DFT results

Within PET-OMAD-S (machine-learned potential), Au7 Cu2 In2 (Immm, No. 71) is found to have a cell volume per atom of 17.3 Å³ per atom.

Within DFT-PBEsol, TiTa15 (Pm-3m) (remark: without LO-TO splitting) is found to have a maximum zone-center phonon frequency (no LO-TO splitting) of 192 1/cm.

Within v2-sregTM, Ir4 Mn5 (I4/mmm, No. 139) (under 12 GPa) (remark: not the ground state) is found to have a net magnetization of 0.52 μB per atom.

Ca3 Ge1 O5 (P-43m, No. 215) (-1.5% (001) biaxial strain) was studied in DFT-r2SCAN, where its electron band mass equals 0.43 m₀.